Computed values

zinc-blende CdTe (space group F-43m) (-0.5% uniaxial strain along [111]) was studied in PBEsol on HSE06 bands+SOC, where its orientation-averaged electron mobility at 300 K equals 1207 cm2/V·s, its μ_e along the stress axis at 300 K equals 1205 cm2/V·s, its average electron mobility perpendicular to the stress at 300 K equals 1209 cm2/V·s, its isotropically averaged hole mobility (T = 300 K) equals 93.46 cm2/V·s, its μ_p (∥ stress, 300 K) equals 113.5 cm2/V·s and its average hole mobility perpendicular to the stress at 300 K equals 83.42 cm2/V·s. Experimentally, CdTe (F-43m) has a hole mobility of 100 cm²/(V s) (300 K, undoped). Experimentally, unstrained CdTe (F-43m) has an electron mobility of 1050 cm²/(V s) (300 K, low field).
Ta6NiPt (space group No. 200) was studied in PET-OMat-S (machine-learned potential), where its minimum optical phonon frequency ω_min at the Γ point (imaginary modes negative) equals 79.74 cm-1.
HgBe3Se3Te (space group No. 156) was studied in PET-OMat-S (machine-learned potential) (remark: without LO-TO splitting), where its highest phonon wavenumber at q = 0 (without LO–TO splitting) equals 525 cm-1.
Sc2HfO2 (space group No. 71) was studied in DFT-HSE06 (remark: without LO-TO splitting), where its highest phonon wavenumber at q = 0 (without LO–TO splitting) equals 514 cm-1.
Sr2Pt2InSi (space group No. 99) was studied in DFT-PBEsol, where its E_f equals -0.7 eV atom⁻¹.
Within DFT-PBEsol, Zr3Ir2In3 (space group No. 189) is found to have a C33 of 166.5 GPa, a C44 of 80.89 GPa, a Poisson's ratio (Voigt–Reuss–Hill average) of 0.306, a longitudinal sound speed in the polycrystalline material of 4.569 km s⁻¹, a polycrystalline transverse sound velocity of 2.414 km s⁻¹ and a θ_D^el of 297.5 K.
ZrAl7 (space group No. 225) was studied in DFT-HSE06, where its E_f equals -0.2 eV atom⁻¹.
BaLaCu4 (space group No. 191) was studied in DFT-PBEsol, where its computed E_g equals 0.0 eV.
Within DFT-PBEsol, Mn4Al3Si (space group P4/mmm) is found to have an average DOS within approximately ±0.2 eV of the Fermi level of 0.834 states/eV per atom, a spin polarization near E_F of -67.72 % and a largest atomic spin magnetic moment of 1.940 μ_B.
Within DFT-PBEsol, RhIn2 (space group No. 36) (+3% uniaxial deformation along [001]) (remark: without LO-TO splitting) is found to have a highest phonon wavenumber at q = 0 (without LO–TO splitting) of 227 cm-1.
Within DFT-r2SCAN, Ba2GeO4 (space group No. 139) (using the Ba2SnO4 cell parameters) (remark: without LO-TO splitting) is found to have a highest phonon wavenumber at q = 0 (without LO–TO splitting) of 538 cm-1.
Within PBEsol+SOC, Zr2FeRh (space group No. 123) is found to have a magnetization M of 0.2 μB per atom.